DFT results

With HSE, we obtain for a Cd dopant on an Al site in ordered Sc₀.₁₂₅Al₀.₈₇₅N [Cm, no. 8] (ordered alloy, Wyckoff position 2a, coordinated by 4 N at an average distance of 1.91 Å) a nearest-neighbour Cd–N distance, charge state 0 of 2.15 Å, a Cd dopant offset from the lattice site at q = 0 of 0.14 Å, a nearest-neighbour Cd–N distance, charge state -1 of 2.15 Å and a Cd dopant offset from the lattice site at q = -1 of 0.06 Å. With r²SCAN, we obtain for a Cd dopant on an In site in InN (remark: this charge state isn't settled) a nearest-neighbour Cd–N distance, charge state 0 of 2.23 Å and a Cd dopant offset from the lattice site at q = 0 of 0.04 Å.